{"compound": "Ta3NiB7", "space_group": "Cmcm", "method": "r2SCAN meta-GGA", "states at the Fermi level per eV per atom of its element (Ta 5d)": 0.52, "states at the Fermi level per eV per atom of its element (Ni 3d)": 0.64, "states at the Fermi level per eV per atom of its element (B 2p)": 0.13}
{"compound": "LaIrGaN", "space_group": "P4/nmm", "method": "r2SCAN meta-GGA", "states at the Fermi level per eV per atom of its element (La 5d)": 0.23, "states at the Fermi level per eV per atom of its element (La 4f)": 0.042, "states at the Fermi level per eV per atom of its element (Ir 5d)": 0.62, "states at the Fermi level per eV per atom of its element (Ga 4s)": 0.030, "states at the Fermi level per eV per atom of its element (Ga 4p)": 0.25, "states at the Fermi level per eV per atom of its element (N 2p)": 0.088}
{"compound": "MgRh4Ir3", "space_group": "C2/m", "method": "r2SCAN meta-GGA", "states at the Fermi level per eV per atom of its element (Rh 4d)": 0.88, "states at the Fermi level per eV per atom of its element (Ir 5d)": 0.84}
{"compound": "Y3PdGa12", "space_group": "P4/mmm", "method": "r2SCAN meta-GGA", "states at the Fermi level per eV per atom of its element (Y 4d)": 0.44, "states at the Fermi level per eV per atom of its element (Pd 4d)": 0.27, "states at the Fermi level per eV per atom of its element (Ga 4s)": 0.081, "states at the Fermi level per eV per atom of its element (Ga 4p)": 0.24}
{"compound": "SmAu2Si2", "space_group": "I4/mmm", "method": "r2SCAN meta-GGA", "states at the Fermi level per eV per atom of its element (Sm 5d)": 0.39, "states at the Fermi level per eV per atom of its element (Au 5d)": 0.076, "states at the Fermi level per eV per atom of its element (Si 3p)": 0.22}
{"compound": "Zr2CuGeSi3", "space_group": "Cmcm", "method": "r2SCAN meta-GGA", "states at the Fermi level per eV per atom of its element (Zr 4d)": 0.49, "states at the Fermi level per eV per atom of its element (Cu 3d)": 0.099, "states at the Fermi level per eV per atom of its element (Ge 4s)": 0.015, "states at the Fermi level per eV per atom of its element (Ge 4p)": 0.13, "states at the Fermi level per eV per atom of its element (Si 3p)": 0.17}
{"compound": "SrAl2Sn2", "space_group": "P-3m1", "method": "r2SCAN meta-GGA", "states at the Fermi level per eV per atom of its element (Sr 4d)": 0.10, "states at the Fermi level per eV per atom of its element (Al 3p)": 0.059, "states at the Fermi level per eV per atom of its element (Sn 5s)": 0.018, "states at the Fermi level per eV per atom of its element (Sn 5p)": 0.12}
{"compound": "TaW4Ge2Si8", "space_group": "I4/mmm", "method": "r2SCAN meta-GGA", "states at the Fermi level per eV per atom of its element (Ta 5d)": 0.59, "states at the Fermi level per eV per atom of its element (W 5d)": 0.25, "states at the Fermi level per eV per atom of its element (Ge 4s)": 0.004, "states at the Fermi level per eV per atom of its element (Ge 4p)": 0.10, "states at the Fermi level per eV per atom of its element (Si 3p)": 0.037}
{"compound": "Pt5InTe", "space_group": "P4/mmm", "method": "r2SCAN meta-GGA", "states at the Fermi level per eV per atom of its element (Pt 5d)": 0.37, "states at the Fermi level per eV per atom of its element (In 5s)": 0.042, "states at the Fermi level per eV per atom of its element (In 5p)": 0.28, "states at the Fermi level per eV per atom of its element (Te 5s)": 0.13, "states at the Fermi level per eV per atom of its element (Te 5p)": 0.21}
{"compound": "La2Co3", "space_group": "Cmce", "method": "r2SCAN meta-GGA", "states at the Fermi level per eV per atom of its element (La 5d)": 0.66, "states at the Fermi level per eV per atom of its element (La 4f)": 0.086, "states at the Fermi level per eV per atom of its element (Co 3d)": 0.46}
{"compound": "BaAg4Al9", "space_group": "I4/mcm", "method": "r2SCAN meta-GGA", "states at the Fermi level per eV per atom of its element (Ba 5d)": 0.42, "states at the Fermi level per eV per atom of its element (Ag 4d)": 0.095, "states at the Fermi level per eV per atom of its element (Al 3p)": 0.26}
{"compound": "YNiIr2B", "space_group": "P4/mmm", "method": "r2SCAN meta-GGA", "states at the Fermi level per eV per atom of its element (Y 4d)": 0.035, "states at the Fermi level per eV per atom of its element (Ni 3d)": 0.34, "states at the Fermi level per eV per atom of its element (Ir 5d)": 0.094, "states at the Fermi level per eV per atom of its element (B 2p)": 0.080}
{"compound": "CuAl2Se4", "space_group": "P-42m", "method": "r2SCAN meta-GGA", "states at the Fermi level per eV per atom of its element (Cu 3d)": 1.00, "states at the Fermi level per eV per atom of its element (Al 3p)": 0.044, "states at the Fermi level per eV per atom of its element (Se 4p)": 0.75}
{"compound": "TiSbS3", "space_group": "Pnma", "method": "r²SCAN+rVV10", "states at the Fermi level per eV per atom of its element (Ti 3d)": 0.73, "states at the Fermi level per eV per atom of its element (Sb 5s)": 0.004, "states at the Fermi level per eV per atom of its element (Sb 5p)": 0.077, "states at the Fermi level per eV per atom of its element (S 3p)": 0.038}
{"compound": "FeRh5Zn4", "space_group": "P4/mmm", "method": "r2SCAN meta-GGA", "states at the Fermi level per eV per atom of its element (Fe 3d)": 0.16, "states at the Fermi level per eV per atom of its element (Rh 4d)": 0.49, "states at the Fermi level per eV per atom of its element (Zn 3d)": 0.019}
{"compound": "Ca2ZrTaN4", "space_group": "P2/m", "method": "r2SCAN meta-GGA", "states at the Fermi level per eV per atom of its element (Ca 3d)": 0.15, "states at the Fermi level per eV per atom of its element (Zr 4d)": 0.30, "states at the Fermi level per eV per atom of its element (Ta 5d)": 0.56, "states at the Fermi level per eV per atom of its element (N 2p)": 0.079}
{"compound": "V2Ni4Pt3", "space_group": "C2/m", "method": "r2SCAN meta-GGA", "states at the Fermi level per eV per atom of its element (V 3d)": 0.91, "states at the Fermi level per eV per atom of its element (Ni 3d)": 0.74, "states at the Fermi level per eV per atom of its element (Pt 5d)": 0.48}
{"compound": "CeMg", "space_group": "P4/mmm", "method": "r2SCAN meta-GGA", "states at the Fermi level per eV per atom of its element (Ce 5d)": 1.00, "states at the Fermi level per eV per atom of its element (Ce 4f)": 0.72}
{"compound": "Sc3Mg2In", "space_group": "P4/mmm", "method": "r2SCAN meta-GGA", "states at the Fermi level per eV per atom of its element (Sc 3d)": 1.29, "states at the Fermi level per eV per atom of its element (In 5s)": 0.014, "states at the Fermi level per eV per atom of its element (In 5p)": 0.25}
{"compound": "PrRuSi", "space_group": "P4/nmm", "method": "r2SCAN meta-GGA", "states at the Fermi level per eV per atom of its element (Pr 5d)": 1.04, "states at the Fermi level per eV per atom of its element (Ru 4d)": 0.47, "states at the Fermi level per eV per atom of its element (Si 3p)": 0.24}
{"compound": "MgAl2", "space_group": "P63/mmc", "method": "r2SCAN meta-GGA", "states at the Fermi level per eV per atom of its element (Al 3p)": 0.30}
{"compound": "La8Sb3PTe4", "space_group": "R-3m", "method": "r²SCAN+rVV10", "states at the Fermi level per eV per atom of its element (La 5d)": 0.67, "states at the Fermi level per eV per atom of its element (La 4f)": 0.11, "states at the Fermi level per eV per atom of its element (Sb 5s)": 0.002, "states at the Fermi level per eV per atom of its element (Sb 5p)": 0.079, "states at the Fermi level per eV per atom of its element (P 3p)": 0.046, "states at the Fermi level per eV per atom of its element (Te 5s)": 0.003}
{"compound": "Nb2MnSi3", "space_group": "P63/mmc", "method": "r2SCAN meta-GGA", "states at the Fermi level per eV per atom of its element (Nb 4d)": 0.42, "states at the Fermi level per eV per atom of its element (Mn 3d)": 0.79, "states at the Fermi level per eV per atom of its element (Si 3p)": 0.073}
{"compound": "CaAu2Sn", "space_group": "P63/mmc", "method": "r2SCAN meta-GGA", "states at the Fermi level per eV per atom of its element (Ca 3d)": 0.40, "states at the Fermi level per eV per atom of its element (Au 5d)": 0.11, "states at the Fermi level per eV per atom of its element (Sn 5s)": 0.058, "states at the Fermi level per eV per atom of its element (Sn 5p)": 0.79}